Simulation summary

At the DD-PBE0 on HSE06 geometries level, the W_Hf–Al_Hf pair in monoclinic HfO2 (charge -1, spin 1, about C1 symmetry, nucleus: Hf with 7 O at 2.03 to 2.27 Å, 3.3 Å from the atom with the most spin) (remark: hardly checked against measurements for such a metal; the isotropic part lacks core polarization) shows an isotropic hyperfine coupling constant of ¹⁷⁷Hf of 4.89 MHz and a ¹⁷⁷Hf anisotropic hyperfine parameter b (A∥ = a + 2b) of 0.23 MHz.